{"formula": "Ni-Zn-Pb compound Ni6ZnPb", "sg": "P-6m2, hexagonal", "xc": "AM05", "N(E) within ~0.2 eV of EF [states/eV per atom]": 1.172, "spin polarization near EF [%]": -36.74, "largest atomic spin magnetic moment [μB]": 0.179}
{"formula": "Sr2AsBr", "sg": "R-3m, rhombohedral", "xc": "SevenNet-l3i5 (machine-learned potential)", "remark": "without LO-TO splitting", "highest Γ-point phonon frequency [1/cm]": 149}
{"formula": "Zr-Au-In compound ZrAuIn", "sg": "P-42m, tetragonal", "xc": "PET-OMAD-S (machine-learned potential)", "formation energy from the elements [eV per atom]": -0.28}
{"formula": "Ni-Zn compound Ni3Zn", "sg": "I4/mmm, tetragonal", "xc": "DFT-r2SCAN", "density [g/cm³]": 9.089, "mean nearest-neighbor separation [Å]": 2.485, "unit-cell edge length a [Å]": 3.575, "cell length c [Å]": 6.902, "⟨dNN⟩ (Zn site, 12-fold coordination) [Å]": 2.499}
{"formula": "VPd7", "sg": "I4/mmm", "case": "+1% biaxial strain in the (110) plane", "xc": "DFT-r2SCAN", "remark": "doubtful: the average over energy may be far from the value at the Fermi level itself, and can even change the other way", "N(E) within ~0.2 eV of EF [states/eV per atom]": 0.917}
{"formula": "C22H8NiO6S12", "sg": "P21/c, monoclinic", "case": "at 3 GPa", "xc": "r²SCAN+D3(BJ)", "maximum distance from C to its first-shell neighbors [Å]": 1.455, "dilatation ΔV/V [%]": -12.50}
{"formula": "RhCuSn3", "sg": "I4mm", "xc": "DFT-PBEsol", "N(E) within ~0.2 eV of EF [states/eV per atom]": 0.583}
{"formula": "Zr-Ir-Al compound ZrIrAl", "sg": "P-62m, hexagonal", "case": "on the lattice of ZrIrSn", "xc": "DFT (LDA)", "N(E) within ~0.2 eV of EF [states/eV per atom]": 0.657}
{"formula": "Al3Te2Se2", "sg": "C2/m, monoclinic", "case": "+1.5% biaxial strain in the (100) plane", "xc": "vdW-DF3-opt2", "calculated E_gap [eV]": 0.00}
{"formula": "rutile SnO2", "xc": "B3LYP", "calculated Eg^dir [eV]": 2.851, "experimental value": "band gap = 3.5 eV (rutile)"}
{"formula": "yttrium carbide (YC)", "sg": "Cmcm, orthorhombic", "xc": "DFT-HSE06", "N(E) within ~0.2 eV of EF [states/eV per atom]": 0.307, "mean magnitude of the group velocity on the Fermi surface [10⁵ m/s]": 6.603}
{"formula": "W3S2Se2Te2", "sg": "P3m1, trigonal", "case": "P3m1 order with 8% unlike pairs", "xc": "DFT (LDA)", "remark": "doubtful: it includes the strain energy of another functional's geometry", "E − E(P3m1 order, 0% unlike pairs) [meV/atom]": -10.92}
{"formula": "NbSnTeS2Se", "sg": "Cm, monoclinic", "xc": "HSE03", "calculated E_gap [eV]": 0.00}
{"formula": "CsCl-type CdO", "case": "at 3 GPa", "xc": "DFT-r2SCAN", "calculated E_gap [eV]": 0.00, "experimental value": "CdO (phase not stated) at ambient pressure: optical gap = 2.1 eV (table mostly from optical gaps)"}
{"formula": "Al3B3Sb4As2", "sg": "P3m1, trigonal", "xc": "AM05+SOC", "remark": "doubtful: it includes the strain energy of another functional's geometry", "formation energy from the elements [eV per atom]": 0.27}
{"formula": "tin sulfide (SnS2)", "sg": "R-3m, rhombohedral", "case": "-1.2% uniaxial strain along [1-100]", "xc": "r²SCAN+D3(BJ)", "atomic volume [Å3/atom]": 23.0}